Simulation summary

crystal	space group	functional	single-axis rms displacement u_rms (Y, 298 K) [Å]	single-axis rms displacement u_rms (Mg, 298 K) [Å]	single-axis rms displacement u_rms (Te, 298 K) [Å]
Y₂MgTe₄	C2/m	r²SCAN+rVV10	0.100	0.127	0.100